{"compound": "Mg2SnSiAs4", "space_group": "I-4, #82", "system": "V_{Si}", "method": "r²SCAN+rVV10 with HSE06 band edges", "zero-phonon line for hole capture in charge state -2 [eV]": 1.35, "relaxation energy for hole capture in charge state -2 [eV]": 0.64, "free-to-bound emission peak (radiative hole capture, initial q = -2) [eV]": 0.71, "emission FWHM at room temperature for hole capture in charge state -2 [eV]": 0.43}
{"compound": "BaGa2As2", "space_group": "P21/c, #14", "system": "V_{As}, 4e (0.29, 0.11, 0.97)", "method": "r²SCAN+rVV10 with HSE06 band edges", "zero-phonon line for hole capture in charge state -3 [eV]": 1.38, "relaxation energy for hole capture in charge state -3 [eV]": 0.30, "mean phonon energy of the q → q + 1 hole-capture transition with q = -3 [meV]": 14, "S (Huang–Rhys, lower bound) for h⁺ capture at q = -3": 21.4, "ΔE_b (classical, nonradiative hole capture, q = -3) [eV]": 0.96, "free-to-bound emission peak (radiative hole capture, initial q = -3) [eV]": 1.07}
{"compound": "Ca2ZrTiSi2O10", "space_group": "P-1, #2", "system": "F_{O}, Wyckoff site 2i, x = 0.39, y = 0.24, z = 0.57", "method": "r²SCAN with HSE06 band edges", "remark": "further charges may be stable", "emission FWHM at room temperature for hole capture in charge state 0 [eV]": 0.74}
{"compound": "hexagonal GaN", "system": "O_{N}–Mn_{Ga} center", "method": "HSE06 hybrid DFT", "charge-state transition level (+2/+1) referenced to the VBM [eV]": 0.27, "charge-state transition level (+2/+1) under the CBM [eV]": 2.93, "charge-state transition level (+1/0) referenced to the VBM [eV]": 1.06, "charge-state transition level (+1/0) under the CBM [eV]": 2.14}
{"compound": "CaZn2N2", "space_group": "P-3m1", "system": "(10-11) surface, ending in Zn over N", "method": "r2SCAN meta-GGA", "surface energy σ [J/m^2]": 0.94}
{"compound": "Pd5Al3", "space_group": "Pbam", "system": "(100) surface, ending in Pd over Al", "method": "r2SCAN meta-GGA", "surface energy σ [J/m^2]": 1.68}
{"compound": "Sr2MgBiSb", "space_group": "Cmc21, #36", "system": "V_{Sr}, Wyckoff site 4a, x = 0, y = 0.03, z = 0", "method": "HSE06 hybrid DFT", "remark": "further charges may be stable", "charge-state transition level (+2/-1) referenced to the VBM [eV]": 0.04, "charge-state transition level (+2/-1) under the CBM [eV]": 1.14, "charge-state transition level (-1/-2) referenced to the VBM [eV]": 0.10, "charge-state transition level (-1/-2) under the CBM [eV]": 1.08}
{"compound": "Y4Co2InGe4", "space_group": "C2/m, #12", "system": "(201) surface plane, top layer Y, then Ge", "method": "r2SCAN meta-GGA", "workfunction [eV]": 3.04}
{"compound": "Ca2V2O7", "space_group": "C2/m", "system": "O vacancy, site 2c at 0 0 0.5", "method": "r²SCAN with HSE06 band edges", "remark": "further charges may be stable", "charge-state transition level (+2/+1) referenced to the VBM [eV]": 3.41, "charge-state transition level (+2/+1) under the CBM [eV]": 1.37}
{"compound": "Mg0.75Ni1.25V2O7", "space_group": "P21/c, #14", "system": "random-alloy phase", "method": "r²SCAN+U", "mean nearest-neighbour Ni–O distance [Å]": 2.05, "mean nearest-neighbour Mg–O distance [Å]": 2.08}
{"compound": "AgPd(SO4)2", "space_group": "C2/m, #12", "system": "(100) surface plane, top layer O, then O and S", "method": "r2SCAN meta-GGA", "perpendicular relaxation of the outermost oxygen atoms away from the slab's central plane [Å]": -0.04}
{"compound": "AgCuHgGeS4", "space_group": "I-4, #82", "system": "Mg_{Cu}", "method": "r²SCAN with HSE06 band edges", "charge-state transition level (+1/0) referenced to the VBM [eV]": 1.03, "charge-state transition level (+1/0) under the CBM [eV]": 0.01}
{"compound": "RbAgSe4", "space_group": "P212121, #19", "system": "Sb_{Se}, 4a site (0.14, 0.36, 0.82), most favorable growth conditions for the defect", "method": "r²SCAN+rVV10 with HSE06 band edges", "defect formation energy of the +1 charge state for E_F at the valence band edge [eV]": 0.69, "defect formation energy of the 0 charge state for E_F at the valence band edge [eV]": 1.24, "defect formation energy of the -1 charge state for E_F at the valence band edge [eV]": 2.36}
{"compound": "KDyS2", "space_group": "R-3m", "system": "N on S's site", "method": "r²SCAN+rVV10 with HSE06 band edges", "no. of unpaired e⁻ (charge +2)": 1, "no. of unpaired e⁻ (charge +1)": 0.00, "no. of unpaired e⁻ (charge 0)": 1, "no. of unpaired e⁻ (charge -1)": 0.00}
{"compound": "monoclinic CoGe", "space_group": "C2/m, #12", "system": "(31-2) surface plane, top layer Ge, then CoGe", "method": "r2SCAN meta-GGA", "workfunction [eV]": 4.80}
{"compound": "Ag2CdGeTeSe3", "space_group": "Cm, #8", "system": "V_{Ag}, in the growth regime where the defect forms most readily", "method": "r²SCAN+rVV10 with HSE06 band edges", "defect formation energy of the 0 charge state for E_F at the valence band edge [eV]": 0.45, "defect formation energy of the -1 charge state for E_F at the valence band edge [eV]": 0.49}